{"compound": "Nb7Mn", "space_group": "I4/mmm", "method": "PBEsol+DMFT", "largest long-lived d-shell local moment in the paramagnetic state [μ_B]": 0.484, "largest instantaneous d-shell moment m_inst [μ_B]": 2.127, "quasiparticle mass renormalisation": 1.185}
{"compound": "FeBi₂F₈", "space_group": "C2/m, no. 12", "system": "under biaxial strain of +1% in the (001) plane", "method": "HSE06 hybrid DFT", "mean atomic volume [Å^3/atom]": 15.1}
{"compound": "Al4B3Sb7", "space_group": "Imm2", "method": "DFT (PBEsol)", "enthalpy of formation [eV per atom]": 0.23}
{"compound": "V₂GaSi", "space_group": "P6₃/mmc, no. 194", "method": "DFT (PBEsol)", "mean atomic volume [Å^3/atom]": 14.7}
{"compound": "Hf2ZrCo", "space_group": "Cmc21", "system": "-0.8% uniaxial strain along [100]", "method": "HISS", "density of states within about 0.2 eV of the Fermi energy [states/eV per atom]": 0.682, "ΔE vs. the undeformed cell [meV per atom]": 0.907, "uniaxial stress (tension positive) [GPa]": -1.921}
{"compound": "C₇H₄NiO₂S₇", "space_group": "C2/c, no. 15", "system": "P = 1 GPa", "method": "MACE-MPA-0+D3(BJ) (machine-learned potential)", "remark": "without LO-TO splitting", "top zone-centre optical mode [1/cm]": 3128}
{"compound": "VPt₂SSe₅", "space_group": "P3m1, no. 156", "method": "rev-vdW-DF2", "magnetic moment per atom [μB per atom]": 0.15}
{"compound": "In₄Al₂P₅As", "space_group": "P3m1, no. 156", "system": "under biaxial strain of +0.8% in the (0001) plane", "method": "PET-OMAD-S (machine-learned potential)", "ΔE vs. the undeformed cell [meV per atom]": 1.289, "mean in-plane stress σ∥ (positive = tensile) [GPa]": 1.078}
{"compound": "Lu₅HfN₆", "space_group": "C2/m, no. 12", "method": "PET-OMat-S (machine-learned potential)", "remark": "without LO-TO splitting", "top zone-centre optical mode [1/cm]": 574}
{"compound": "Mg₂NiO₃", "space_group": "Immm, no. 71", "method": "SevenNet-0 (machine-learned potential)", "Voigt–Reuss–Hill shear modulus [GPa]": 75.44, "polycrystalline Young's modulus (Hill) [GPa]": 194.9, "VRH Poisson's ratio": 0.291, "longitudinal sound velocity vl (polycrystalline) [km s⁻¹]": 7.537, "polycrystalline shear wave velocity [km s⁻¹]": 4.088, "θD from the mean sound velocity [K]": 640.8}
{"compound": "rock-salt SrO", "space_group": "Fm-3m", "system": "+3% biaxial strain in the (110) plane, other dimensions held", "method": "HSE06 hybrid DFT", "mean NN distance [Å]": 2.622, "smallest first-neighbour distance of oxygen [Å]": 2.622, "maximum first-shell bond length around oxygen [Å]": 2.661}
{"compound": "SrMgSn₂Se₄", "space_group": "Cmmm, no. 65", "system": "under biaxial strain of +3% in the (100) plane", "method": "r²SCAN-L", "ΔE vs. the undeformed cell [meV per atom]": 12.57, "mean in-plane stress σ∥ (positive = tensile) [GPa]": 2.615}
{"compound": "C₁₀F₄N₄S₄", "space_group": "P2₁/c, no. 14", "system": "using the C₁₀H₄N₄S₄ cell parameters", "method": "rVV10", "electron band mass [m0]": 2.32}
{"compound": "Rb₂InBiBr₆", "space_group": "Fm3̄m, no. 225", "method": "WC", "remark": "without LO-TO splitting", "top zone-centre optical mode [1/cm]": 151}
{"compound": "Ge2Sn7C3", "space_group": "Cm", "method": "DFT (PBEsol)", "mean atomic volume [Å^3/atom]": 21.1}
{"compound": "CdAlNO", "space_group": "Pmc2₁, no. 26", "system": "using the ZnAlNO cell parameters", "method": "HSE06 hybrid DFT", "calculated E_gap [eV]": 2.54}